DFT results

Q: What does DFT-r2SCAN give for the (110) Cu2HfRb2Te4 surface in C2/m, no. 12 (11.9 Å film)?
A: The theoretical smallest direct gap is 0.820 eV.

Q: What does DFT-PBEsol give for HgMgS2 in Pmc21, no. 26?
A: The theoretical smallest direct gap is 1.194 eV.

Task: estimate the HISS result for the (100) Ca2MgSe3 surface in Immm, no. 71 (6.1 Å film).
Answer: theoretical smallest direct gap 1.511 eV

Q: What does rVV10 give for Mo2SSe2Te in Cm?
A: The theoretical smallest direct gap is 1.062 eV.

Task: estimate the HISS+SOC result for the (100) surface of Pb4SnS5 in I4/m (13.9 Å film).
Answer: theoretical smallest direct gap 0.423 eV

Task: estimate the HSEsol result for the (11-20) As2MgO6 surface in P-31m, no. 162 (7.2 Å film).
Answer: theoretical smallest direct gap 3.826 eV

Q: What does HSE06+D3(BJ) give for Bi5S3SbTe6 in Cm, no. 8?
A: The theoretical smallest direct gap is 0.847 eV and the hole mass (harmonic mean over directions) is 0.564 m_e.

Task: estimate the r2SCAN+D3(BJ) result for AsNbO4 in P-1, no. 2.
Answer: theoretical smallest direct gap 3.220 eV

Task: estimate the DFT-PBEsol result for the (11-20) BiBr6CdCs surface in P312, no. 149 (10.9 Å film).
Answer: theoretical smallest direct gap 2.958 eV

Q: What does DFT-HSE06 give for the (100) surface of Ca3Ag2F8 in P2/m (6.7 Å film)?
A: The theoretical smallest direct gap is 4.023 eV.

In the lab, bulk Si (phase not stated) shows a smallest direct gap of 3.4 eV (4.2 K, at the Γ point).
Task: estimate the DFT (LDA) result for the (10-11) lonsdaleite elemental silicon surface (4.4 Å film, hydrogen-capped).
Answer: theoretical smallest direct gap 1.879 eV

Q: What does GW (G0W0@PBEsol) give for GaO2Tl in Ima2, no. 46?
A: The theoretical smallest direct gap is 3.512 eV.

Task: estimate the DFT (LDA) result for Bi2Hf2PdRu in I-42d, no. 122.
Answer: theoretical smallest direct gap 0.186 eV

Q: What does DFT-HSE06 give for the (100) F6K2NaSc surface in I4/m, no. 87 (11.9 Å film)?
A: The theoretical smallest direct gap is 6.838 eV.

Task: estimate the DFT-HSE06 result for the (100) Ag3Cl4Li surface in I-42m, no. 121 (11.6 Å film).
Answer: theoretical smallest direct gap 3.491 eV

Q: What does SCAN+rVV10 give for calcium dioxide (CaO2) in Immm, no. 71?
A: The theoretical smallest direct gap is 3.094 eV.

Q: What does HISS give for a sheet of Hf2SeTe3 in Pm, no. 6 (2 layers) (remark: doubtful)?
A: The theoretical smallest direct gap is 0.481 eV.

Task: estimate the DFT-HSE06 result for the (100) Br5Fr2NbSe surface in I4mm, no. 107 (3.8 Å film).
Answer: theoretical smallest direct gap 2.640 eV

As measured, bulk CdGeSe4Tl2 (tetragonal, I-42m) has a band gap of 1.71 eV.
Task: estimate the DFT-HSE06 result for the (001) CdGeSe4Tl2 surface in I-42m, no. 121 (10.0 Å film).
Answer: theoretical smallest direct gap 0.503 eV

Q: What does SCAN give for the (110) surface of InAlAsSb in Pmn21 (15.0 Å film)?
A: The theoretical smallest direct gap is 1.109 eV.

Q: What does DFT-HSE06 give for the (010) FO7Ta3 surface in Cmmm, no. 65 (5.3 Å film)?
A: The theoretical smallest direct gap is 3.954 eV.

Task: estimate the DFT-r2SCAN result for Al2Ga3InN6 in P31m, no. 157.
Answer: theoretical smallest direct gap 2.564 eV

Q: What does DFT (LDA) give for the (110) HfS3SeSn surface in Imm2, no. 44 (10.4 Å film)?
A: The theoretical smallest direct gap is 0.854 eV.

Q: What does HISS+SOC give for a (10-10) slab of yttrium selenide fluoride (YSeF) in P63/mmc, no. 194 (10.5 Å film)?
A: The theoretical smallest direct gap is 3.318 eV.

Task: estimate the DFT-r2SCAN result for the (11-20) surface of CaAuAs in P63mc (11.0 Å film).
Answer: theoretical smallest direct gap 0.731 eV

Task: estimate the optB88-vdW result for the (100) surface of Cs2CuAuCl6 in I4/mmm (10.7 Å film) (remark: doubtful: the result may owe much to the strain of another method's geometry).
Answer: theoretical smallest direct gap 0.712 eV

Q: What does DFT-HSE06 give for a (100) slab of anhydrous magnesium sulfate (MgSO4) in I-4, no. 82 (5.2 Å film)?
A: The theoretical smallest direct gap is 7.342 eV.

Task: estimate the DFT-HSE06 result for the (11-20) surface of CdHg2Zn2S5 in R3m (4.0 Å film).
Answer: theoretical smallest direct gap 2.807 eV

Q: What does HSE12s give for the (10-10) Cd6SSe5 surface in P31m, no. 157 (19.2 Å film)?
A: The theoretical smallest direct gap is 2.072 eV.

Q: What does DFT-PBEsol give for the (010) Cl2K surface in C2/m, no. 12 (8.7 Å film)?
A: The theoretical smallest direct gap is 1.832 eV.

Task: estimate the DFT-HSE06 result for the (001) GeSi3 surface in Pmmn, no. 59 (5.5 Å film, hydrogen-capped).
Answer: theoretical smallest direct gap 2.725 eV

Q: What does mTASK give for the (11-20) Mg2STe surface in R3m, no. 160 (6.4 Å film)?
A: The theoretical smallest direct gap is 4.305 eV.